[r2SCAN+rVV10] single-layer TiOBr2 with the NbOI2-type structure, uniform switching path, fixed lattice constants, at the barrier top (remark: not checked against measurements): shortest Ti-O distance (Ti with 6 neighbors) = 1.69 Å, longest Ti-O distance (Ti with 6 neighbors) = 2.06 Å, shortest Ti-Br distance (Ti with 6 neighbors) = 2.57 Å, longest Ti-Br distance (Ti with 6 neighbors) = 2.58 Å